DFT results

Within r²SCAN, a (110)-oriented Sn7S2Se5 surface (C2/m) (8.1 Å thick layer) is found to have an ionization energy of 4.88 eV. Within PET-OMat-S+D3(BJ) (machine-learned potential), beta-NaFeO2-type magnesium silicon nitride is found to have an energy of formation of -1.36 eV/atom. InAl2P3 (P3m1) was studied in PET-OMat-S+D3(BJ) (machine-learned potential), where its energy of formation equals -0.42 eV/atom. SnHfGe2O8 (C222) was studied in PBE, where its shear modulus (Hill average) equals 59.45 GPa, its Young's modulus (Hill average) equals 158.6 GPa, its highest zone-centre vibration of the computed cell equals 805.2 cm⁻¹, its energy of mixing from SnGeO4 and HfGeO4 in the I-4m2 structure equals 4.316 meV/atom, its Poisson's ratio (Hill average) equals 0.334 and its longitudinal speed of sound in a polycrystal equals 6.173 km/s. Within HSE06@PBE, the (100) surface of SrAgSF (P4/nmm) (4.0 Å film) is found to have a calculated band gap of 2.27 eV. Within PBE, a (010)-oriented Sn2CuPt surface (Pnnm) (14.1 Å thick layer) is found to have a density of states within about 0.2 eV of the Fermi level of 0.495 states/eV per atom. A nanosheet of WSSe (Cm) (1-layer) was studied in HSE06@PBE (remark: doubtful), where its electron affinity equals 3.65 eV. Substitutional oxygen on the nitrogen site (O_N) (next to 1 Hf and 5 Ti) in HfTiCN (P4mm) (sublattice concentration 1/8) was studied in PBEsol, where its substitution energy equals -1.73 eV.